| Crystal | Symmetry | Case | Theory | Remark | Result |
|---|---|---|---|---|---|
| PdNiIn2Bi | P3m1 | neutral bismuth vacancy, 30-atom cell | DFT-PBEsol | - | density of states within about 0.4 eV of the Fermi level 0.477 states/eV per atom |
| Pd13Al9 | P-3m1 | Sn substituting for Al (site 1 of 3), 1 in 18 | DFT-PBEsol | - | density of states within about 0.4 eV of the Fermi level 0.310 states/eV per atom |
| LaRuRhSiP | C2 | - | DFT (r2SCAN) | - | density of states within about 0.4 eV of the Fermi level 0.416 states/eV per atom; energy of mixing from LaRu2SiP and LaRh2SiP in the I4mm structure -2.547 meV/atom |
| In2AlN2As | P3m1 | neutral hydrogen at an interstitial site, 24-atom cell | hybrid DFT (HSE06) | - | density of states within about 0.4 eV of the Fermi level 0.073 states/eV per atom |
| IrPt2S6 | C2/m | - | v2-sregTM | - | density of states within about 0.4 eV of the Fermi level 0.441 states/eV per atom |
| V5MoSi2 | P-4m2 | - | DFT (r2SCAN) | - | density of states within about 0.4 eV of the Fermi level 1.021 states/eV per atom |
| AgCu2GaTe4 | Amm2 | - | DFT-PBEsol | - | density of states within about 0.4 eV of the Fermi level 0.470 states/eV per atom |
| Bi2Sb2SeTe5 | Imm2 | - | DFT (r2SCAN) | - | density of states within about 0.4 eV of the Fermi level 0.540 states/eV per atom |
| NbNi2 | Fd-3m | - | DFT (r2SCAN) | - | density of states within about 0.4 eV of the Fermi level 1.369 states/eV per atom |
| TiS | P-6m2 | nitrogen incorporated on the sulfur sublattice, 1 in 18 | HISS | - | density of states within about 0.4 eV of the Fermi level 0.163 states/eV per atom |
| LuPd2Si2 | I4/mmm | neutral palladium self-interstitial, 25-atom cell | vdW-DF-cx | - | density of states within about 0.4 eV of the Fermi level 0.449 states/eV per atom |
| VCr2AlB4 | Pmmm | iron incorporated on the chromium sublattice, 1 in 8 | hybrid DFT (HSE06) | - | density of states within about 0.4 eV of the Fermi level 0.241 states/eV per atom |
| Pt5SSe4Te5 | P3m1 | neutral tellurium vacancy (site 4 of 5), 45-atom cell | MGGAC | - | density of states within about 0.4 eV of the Fermi level 0.301 states/eV per atom |
| D019 MoCo3 | - | tantalum incorporated on the cobalt sublattice, 1 in 18 | DFT (r2SCAN) | - | density of states within about 0.4 eV of the Fermi level 0.785 states/eV per atom; spin polarisation near the Fermi level 2.07 %; largest spin moment on one atom 1.102 μB |
| Sr5Ge3 | I4/mcm | lanthanum incorporated on the strontium sublattice (4-fold site), 5% La | r²SCAN-L | doubtful: the average over energy may be far from the value at the Fermi level itself, and can even change the other way | density of states within about 0.4 eV of the Fermi level 0.394 states/eV per atom |
| YAuSi | P31m | - | hybrid DFT (HSE06) | - | density of states within about 0.4 eV of the Fermi level 0.134 states/eV per atom |